First-principles data

a free-standing (111) film of 5 cation layers cut from polar orthorhombic (Pca21) Hf0.5Zr0.5O2, polar axis c, Hf and Zr in alternate planes, with 2 × (F⁻ added on the positive face and O replaced by F on the negative face) per 45 Å² cell by LDA on r2SCAN+rVV10 geometries (remark: not checked against measurements; includes the effect of the field from its faces' net charge) -> surface excess energy per unit area, averaged over the top and bottom surfaces and referenced to the crystal and free HF and H2O at 0 K 0.497 J m⁻², total energy referenced to the monoclinic (P21/c) bulk crystal and isolated HF and H2O at T = 0 K 184.0 meV per cation
a free-standing (100) film of 6 cation layers cut from cubic (Fm-3m) ZrO2, with 1 H2O taken up on each face per 26 Å² cell by PBEsol on r2SCAN+rVV10 geometries (remark: not checked against measurements; the film left that phase as it relaxed, and what it became depends on the search) -> surface excess energy per unit area relative to the parent crystal and gaseous H2O at 0 K, averaged over both sides 0.043 J m⁻², formation energy relative to monoclinic P21/c bulk and gas-phase H2O at 0 K 155.0 meV per cation